Computed values

Within DFT (PBEsol), intermetallic FeCo$_{5}$(11-20) (P-6m2) (3.7 Å film) (remark: doubtful) is found to have a spin polarisation of the electronic states near the Fermi level of -67.95 %. ordered Mg$_{0.5}$Zn$_{0.5}$Se(11-20) (P3m1) (6.2 Å film) was studied in HSE06@PBE, where its calculated minimum direct energy gap equals 3.361 eV. A neutral Mo-site vacancy in ordered W$_{0.5}$Mo$_{0.5}$S$_{2}$ (P-6m2) (24-atom cell, from the pure elements) was studied in DFT-LDA (remark: doubtful: it includes the strain energy of another functional's geometry), where its E$_{f}$ equals 7.13 eV. Within PET-OMat-S (machine-learned potential), intermetallic Ni$_{3}$Ag$_{3}$Al$_{2}$ (Pmm2) is found to have a ΔE$_{f}$ of -0.10 eV atom⁻¹.